DFT results

r2SCAN meta-GGA run on LaI5 (I4122) finished: magnetization M = 0.00 μB/atom